orthorhombic CoTeI in Pmmn, no. 59, pressure: 2 GPa by vdW-DF2 -> DOS near EF (about ±0.2 eV) 0.621 states/eV per atom
rhombohedral CaLa2SnO6 in R3, no. 146 by MACE-MPA-0 (machine-learned potential) -> G_Hill 50.91 GPa, aggregate Young's modulus Y (VRH) 130.2 GPa, elastic stiffness constant C11 199.6 GPa, elastic stiffness constant C12 95.20 GPa, elastic stiffness constant C13 55.25 GPa, elastic stiffness constant C33 118.3 GPa
tetragonal Ba5Bi2OSe in P4/mmm, no. 123 by PBEsol -> volume 36.6 Å3/atom
tetragonal NaLiSrSiO4 in I-4, no. 82, -3% equibiaxial strain in (001) by r²SCAN+D4 -> softest optical mode frequency at q = 0 (negative if unstable) 143.5 cm^-1, average high-frequency dielectric constant 2.813, direction-averaged n(0) 1.677, double refraction (ne − no) 0.015
Ga2GeSe in I-42d, on the lattice of Ga2GeS by r2SCAN -> calculated minimum direct band gap 1.298 eV
cubic Mg2AuCu in Fm-3m, no. 225 by EAM (force field) -> softest optical mode frequency at q = 0 (negative if unstable) 113.4 cm^-1
cubic Al2RuPd in Fm-3m, no. 225 by optB88-vdW -> DOS near EF (about ±0.2 eV) 0.369 states/eV per atom
hexagonal La2GaAl2Ge in P-6m2, no. 187, +1% equibiaxial strain in (0001) by PBEsol -> DOS near EF (about ±0.2 eV) 0.453 states/eV per atom, energy relative to the unstrained structure 2.501 meV atom⁻¹, avg. in-plane stress (+ = tension) 1.677 GPa